DFT results

r2SCAN+rVV10 gives Rb2Cr2Se2S in C2/m a maximum local magnetic moment of 3.30 μB, a magnetization of 0.00 T and an energy advantage of parallel spin alignment over the best alternative arrangement of -101.9 meV per magnetic atom.
r²SCAN gives Nb₂V₅Cu₃ in P2/m a formation enthalpy of 0.04 eV per atom.
r²SCAN predicts that Mn₃OsIr₈B₄ in R3m has a density of 16.23 g/cm3, a signed distance to the hull of all other phases (positive above) of 84 meV atom⁻¹, a cohesive energy per atom of 6.48 eV per atom and a density of states at the Fermi level of 0.44 per eV per atom.
r²SCAN predicts that Zn₃Be₂O₅ in P2₁ has a density of 5.15 g/cm3, a signed distance to the hull of all other phases (positive above) of 33 meV atom⁻¹ and a cohesive energy per atom of 4.76 eV per atom.
r²SCAN gives Li₄NbV₂Mo₅N₁₂ in P321 a formation enthalpy of -0.96 eV per atom.
QSGW gives Cs5ZrTiF13 in P3m1 a lowest direct quasiparticle bandgap at the QSGW level of 8.90 eV.
r²SCAN predicts that Sr₄ZnO₅ in Pnma has a formation enthalpy of -2.67 eV per atom.
r²SCAN gives Ti₃MoFe₈ in R3m a volume of 13.2 Å³ per atom.